{"compound": "baddeleyite-type hafnium oxide", "system": "niobium-fluorine pair (Nb_Hf–F_O), charge +1, spin 1/2, on the O site with 3 Hf at a mean 2.08 Å, about C1 symmetry, nucleus: Hf with 7 O at 2.04 to 2.25 Å, 3.37 Å from the atom with the most spin", "method": "HSE06", "remark": "hardly checked against measurements for such a metal; the isotropic part lacks core polarization", "principal ¹⁷⁷Hf hyperfine value (smallest in size) [MHz]": 16.5, "principal ¹⁷⁷Hf hyperfine value (middle in size) [MHz]": 17.3, "principal ¹⁷⁷Hf hyperfine value (largest in size) [MHz]": 18.5}